First-principles data

When AgBiO2 (space group P4mm) (at 4.5 GPa) is calculated with DFT (PBEsol), the volume per atom is 14.0 Å³ per atom.
When ordered Si<sub>0.5</sub>Ge<sub>0.5</sub> (space group P3m1, #156) is calculated with LAK, the volume per atom is 22.2 Å³ per atom.
We ran DFT (PBE) on shandite-type Rh<sub>3</sub>Pb<sub>2</sub>Se<sub>2</sub> and found that its volume per atom is 21.1 Å³ per atom.
When ordered Ba<sub>0.5</sub>Sr<sub>0.5</sub>TiO<sub>3</sub> (space group I4mm, #107) (+4.5% axial strain in the [100] direction) is calculated with DFT (PBEsol), the volume per atom is 12.5 Å³ per atom.